Calculated properties

* VCoGe (F-43m): HSE unit-cell parameter a 5.439 Å, density 7.533 g/cm3, average nearest-neighbor distance ⟨dNN⟩ 2.355 Å, average distance from Ge to its 4 nearest neighbors 2.355 Å